Calculated properties

Crystal, Case, Functional, Result
"precursor complex for gas-phase protolysis, VOCl₃ + HN(CH₃)₂ → VO(N(CH₃)₂)Cl₂ + HCl", spin-zero state, ωB97X-D3(BJ), H–Cl separation for the bond created by the reaction 2.48 Å; MBO(H–Cl) for the bond formed during the reaction 0.03
the transition state of the gas-phase protolysis MoO(OH)3Cl + H2O → MoO(OH)4 + HCl, singlet path, ωB97X-D3(BJ), d(H–Cl) of the forming bond 1.40 Å; Mayer bond order of the forming H-Cl bond 0.72
the transition state of the gas-phase protolysis SiCl3F + HF → SiCl2F2 + HCl, singlet path, ωB97X-D3(BJ), d(H–Cl) of the forming bond 1.69 Å; Mayer bond order of the forming H-Cl bond 0.34
the transition state of the gas-phase protolysis NiCl2 + CH3C(O)OH → Ni(CH3C(O)O)Cl + HCl, triplet path, ωB97X-D3(BJ), d(H–Cl) of the forming bond 1.45 Å; Mayer bond order of the forming H-Cl bond 0.64